DFT results

| crystal | space group | system | functional | remark | surface energy [J/m²] | lab value |
|---|---|---|---|---|---|---|
| AgSeSnTe | #160 | (112̄0)-oriented surface, 6.3-Å-thick slab | WC | doubtful: it includes the strain energy of another functional's geometry | 0.50 | - |
| InN₅Sc₂Y₂ | #139 | (110)-oriented surface, 7.1-Å-thick slab | PBE | - | 0.88 | - |
| aluminum | - | (001)-oriented surface, 4.0-Å-thick slab | WC | doubtful: it includes the strain energy of another functional's geometry | 1.13 | Al (Fm-3m): mean surface energy = 1.08 J/m² (polycrystal) |
| TaNbAsP | Imm2 | (010) surface, 10.2 Å film | PET-OMat-S (machine-learned potential) | - | 2.38 | - |
| Al₃As₂Sb | #44 | (100)-oriented surface, 10.3-Å-thick slab | TPSS | doubtful: it includes the strain energy of another functional's geometry | 0.64 | - |
| AlCu₂GaO₄ | #58 | (001)-oriented surface, 4.4-Å-thick slab | LAK | doubtful: it includes the strain energy of another functional's geometry | 1.35 | - |
| matlockite-type BaClF | #129 | (100)-oriented surface, 6.5-Å-thick slab | r2SCAN | - | 0.53 | - |
| NbO₄Ti | #30 | (010)-oriented surface, 7.0-Å-thick slab | PBE | doubtful: it includes the strain energy of another functional's geometry | 1.21 | - |
| polar orthorhombic zirconia | - | (100)-oriented surface, 5.3-Å-thick slab | optB88-vdW | doubtful: it includes the strain energy of another functional's geometry | 1.47 | ZrO2 (monoclinic, P21/c): mean surface energy = 3.4 J/m² (surface enthalpy, anhydrous surface, averaged over facets, calorimetry on nanoparticles) |
| VNiSi | F-43m | (110) surface, 7.8 Å film | r2SCAN | doubtful: it includes the strain energy of another functional's geometry | 2.11 | - |
| Al₂CoNi | #123 | (110)-oriented surface, 8.0-Å-thick slab | SevenNet-l3i5 (machine-learned potential) | - | 1.57 | - |
| CoNiSi₄ | #123 | (101)-oriented surface, 9.2-Å-thick slab | PBE | doubtful: it includes the strain energy of another functional's geometry | 1.28 | - |